compound & symmetry & system & theory & remark & result & observed \\
\hline
Rb2AgInSb2 & Ibam & - & r²SCAN+rVV10 & - & crystallographic density D$_{x}$ 5.32 g cm⁻³; ΔE vs. competing phases 20 meV per atom; cohesion energy 2.61 eV per atom; total DOS at the Fermi energy 0.08 per eV per atom & - \\
CrB-type VB & - & - & DFT (r2SCAN) & - & enthalpy of formation -0.92 eV per atom & formation enthalpy = -138.49 kJ/mol, or -0.71768 eV/atom (298 K) \\
Na$_{2}$NiHfO$_{4}$ (sodium nickel hafnium oxide) & P2/m & - & r²SCAN+U & - & enthalpy of formation -2.46 eV per atom & - \\
TiV$_{3}$O$_{8}$ (titanium vanadium oxide) & P1 & - & r²SCAN+U & without scattering by spins & lattice thermal conductivity along the a axis at 300 K from the Boltzmann transport equation with r2SCAN+U 8.15 W/m·K; lattice thermal conductivity along the b axis at 300 K (BTE, r2SCAN+U) 6.74 W/m·K; c-axis lattice thermal conductivity at 300 K from the Boltzmann transport equation with r2SCAN+U 6.26 W/m·K; phonon thermal conductivity κ$_{ph}$ in the direction where it is highest, from the Boltzmann equation with r2SCAN+U at 300 K 8.21 W/m·K; average lattice thermal conductivity of the isotopically pure crystal at 300 K (BTE, r2SCAN+U) 7.07 W/m·K & - \\
Sr$_{2}$AlRhO$_{6}$ (strontium aluminum rhodium oxide) & Fm$\bar{3}$m & - & DFT (r2SCAN) & - & intermediate-to-maximum principal plasma frequency ratio 1; solar absorptance of a flat surface 72 %; visible light transmittance of a film 200 nm thick 7 %; negative of the ratio of the real to the imaginary part of the permittivity at 555 nm 0.00; optical reflectivity at a wavelength of 555 nm 10 % & - \\
HgZnSi$_{2}$As$_{4}$ & I$\bar{4}$2m & - & DFT (r2SCAN) & - & enthalpy of formation -0.09 eV per atom & - \\
Sb8Se3 & R-3m & - & r²SCAN+D4 & - & crystallographic density D$_{x}$ 6.21 g cm⁻³; ΔE vs. competing phases 22 meV per atom; total DOS at the Fermi energy 0.06 per eV per atom & - \\
Zn$_{3}$Al intermetallic & R$\bar{3}$m & - & DFT (r2SCAN) & - & rms Fermi velocity 11.44 10⁵ m/s; plasma energy along the a direction 7.52 eV; ω$_{p}$,b 7.52 eV; c-axis plasma frequency 8.06 eV & - \\
Mg$_{3}$Te$_{2}$Se$_{2}$ & P2$_{1}$/c & - & HSEsol & - & atomic volume 27.5 Å3/atom & - \\
TbBiO3 & R3c & - & a thermal average over PBEsol's bands (fitted to HSE06's) & - & electron conductivity mass m*$_{c}$ from the HSE06 band structure 0.723 mₑ & - \\
ScNiIn intermetallic & P$\bar{6}$2m & (30$\bar{3}$2)-oriented surface, without spin polarization & DFT (LDA) & - & E$_{vac}$ − E$_{F}$ 4.15 eV & - \\
ThScGe$_{2}$ (thorium scandium germanide) & Pmmn & - & DFT (r2SCAN) & - & enthalpy of formation -0.76 eV per atom & - \\
MgSb$_{2}$ (magnesium antimonide) & I4$_{1}$22 & - & r²SCAN+rVV10 & - & G 14 GPa; Young's modulus 37 GPa & - \\
Mg13Se7S6 & R-3 & - & DFT-PBEsol & - & crystallographic density D$_{x}$ 3.58 g cm⁻³; ΔE vs. competing phases 11 meV per atom & - \\
Ti$_{3}$Rh$_{2}$SnO (titanium rhodium tin oxide) & Fd$\bar{3}$m & start: r²SCAN & G₀W₀@r²SCAN & - & hot-electron lifetime at 2 eV (G0W0) 4.0 fs; G₀W₀ IMFP for 2 eV electrons 0.5 nm; G0W0 quasiparticle lifetime of holes 2 eV below the Fermi level 7.5 fs; inelastic mean free path (IMFP) of 2 eV holes from G₀W₀ 1.3 nm; G₀W₀ IMFP for 5 eV electrons 0.4 nm & - \\
half-Heusler HfPdSn & - & - & DFT (r2SCAN) & - & crystallographic density D$_{x}$ 10.60 g cm⁻³; ΔE vs. competing phases -172 meV per atom; cohesion energy 5.35 eV per atom & - \\
SiC$_{2}$ & P4$_{2}$/mmc & - & DFT (r2SCAN) & - & enthalpy of formation 0.39 eV per atom & - \\
CsLiYTe3 & Cmcm & - & optB86b-vdW & - & atomic volume 34.7 Å3/atom & - \\
Pd$_{3}$Pb$_{2}$Sb (palladium lead antimonide) & P6$_{3}$/mmc & (11$\bar{2}$2)-oriented surface & DFT (r2SCAN) & - & surface energy σ 0.84 J/m² & - \\
KIn$_{3}$Se$_{3}$ (potassium indium selenide) & Pnnm & - & r²SCAN+rVV10 & - & enthalpy of formation -0.82 eV per atom & - \\
YNiZnSi2 & P4/nmm & - & DFT (r2SCAN) & - & magnetic moment per atom 0.00 μ_B/atom & - \\
Li$_{3}$AuCdAlAs$_{3}$ & C222$_{1}$ & wavelength: 780, thickness: 2500, diameter: 30, bias: 5, gap: HSE06, bands: semilocal & HSE06, with r²SCAN's spin-orbit correction & - & calculated photodiode E$_{g}$ 0.74 eV & - \\
ScZrN$_{2}$ (scandium zirconium nitride) & P6$_{3}$/mmc & - & DFT-PBEsol & - & crystallographic density D$_{x}$ 5.96 g cm⁻³; ΔE vs. competing phases 66 meV per atom; total DOS at the Fermi energy 0.39 per eV per atom & - \\
Ag$_{2}$BeGeTe$_{4}$ & I$\bar{4}$2m & - & DFT (r2SCAN) & - & enthalpy of formation -0.14 eV per atom & - \\
Sc$_{2}$Ti$_{2}$O$_{7}$ (scandium titanium oxide) & C2/m & - & hybrid DFT (HSE06) & - & atomic volume 12.0 Å3/atom & - \\
MgBeSiS4 & I-4 & - & hybrid DFT (HSE06) & - & calculated smallest direct gap 4.34 eV & - \\
ordered SiTe$_{0.5}$S$_{1.5}$ & P222$_{1}$ & - & r²SCAN+rVV10 & - & enthalpy of formation -0.55 eV per atom & - \\
RbZnBrCl$_{2}$ & Pnma & gap: G0W0 & G₀W₀@r²SCAN & - & calculated smallest direct gap from G₀W₀, neglecting the electron–hole interaction 6.54 eV & - \\
Nb$_{2}$RhB$_{2}$ (niobium rhodium boride) & P4/mnc & - & DFT (r2SCAN) & - & B$_{0}$ 271 GPa & - \\
MgCd2ZnSb4 & P21 & temperature: 600, bands: hse06, carriers: electrons, doping: 19 & phonons at Γ and the response to a field (r²SCAN) & - & ε$_{s}$ (AMSET input) 26.1; polar phonon effective energy ħω_eff 14 meV & - \\
KNaNbOF5 & Pna21 & - & DFT (r2SCAN) & - & enthalpy of formation -3.24 eV per atom & - \\
RuIr$_{2}$ZnGa$_{2}$SnGe & Pnn2 & - & DFT (r2SCAN) & - & enthalpy of formation -0.32 eV per atom & - \\